Computed values

With DFT-LDA, we obtain for Si2H7NS in Cc (+1.5% isotropic strain within the (001) plane) (remark: doubtful) an orientationally averaged effective hole mass (harmonic average) of 1.764 m₀.
Calculations on sodium zinc antimonide in P4/nmm (+3% isotropic strain within the (001) plane) with rSCAN yield a density of electronic states g(E) within roughly 0.2 eV on either side of the Fermi level of 0.122 states/eV per atom.
Calculations on BaCuSO in Pmmm with HSE03+SOC yield a calculated energy gap of 0.00 eV.
Calculations on LiVIrAl in F-43m with r²SCAN yield a crystallographic density Dx of 8.744 g cm⁻³, an average distance from each atom to its closest neighbor of 2.576 Å, a cell parameter a of 5.949 Å and an average nearest-neighbor distance at the 8-coordinate V site of 2.576 Å.
With r²SCAN, we obtain for Hf3Rh2PdAl3 in P-62m (-1% isotropic strain within the (0001) plane) (remark: doubtful) an E(ε) − E(0) of 0.950 meV per atom.
With r²SCAN, we obtain for Ca6In2O in Fm-3m (+1% isotropic strain within the (110) plane) a crystallographic density Dx of 3.226 g cm⁻³, an average distance from each atom to its closest neighbor of 2.659 Å, a shortest Ca nearest-neighbour distance of 2.414 Å, a longest Ca bond length in the first coordination shell of 2.426 Å and a relative change in the (110) interplanar spacing of -0.558 %.
Calculations on LuCuNiGe2 in I-4m2 with GGA-PBEsol yield a formation enthalpy of -0.58 eV atom⁻¹.
Calculations on Ir2Co3PtAl2 in Pmmm (-1% isotropic strain within the (001) plane) with HISS yield a density of electronic states g(E) within roughly 0.2 eV on either side of the Fermi level of 0.222 states/eV per atom, a spin polarisation in the vicinity of the Fermi level of -19.11 % and a largest local magnetic moment (spin contribution) of 2.188 μ_B.
Calculations on Cs2NaTiCl6 in Fm-3m (at 6 GPa) with GGA-PBEsol (remark: doubtful: the average over energy may be far from the value at the Fermi level itself, and can even change the other way) yield a density of electronic states g(E) within roughly 0.2 eV on either side of the Fermi level of 0.625 states/eV per atom.
With MACE-MPA-0 (machine-learned potential), we obtain for Fe3Co in Immm (remark: without LO-TO splitting) a highest phonon wavenumber at q = 0 (without LO–TO splitting) of 281 1/cm.
With r2SCAN+rVV10, we obtain for W2O3I2Br2 in P1 a cell parameter a of 7.433 Å, a lattice parameter b of 8.390 Å, a cell parameter along the c axis of 9.101 Å, a crystallographic density Dx of 6.240 g cm⁻³ and an average distance from each atom to its closest neighbor of 2.213 Å.
With HSE, we obtain for Fe3CoPdCu in P3m1 a net magnetic moment μ of 1.83 μB per atom.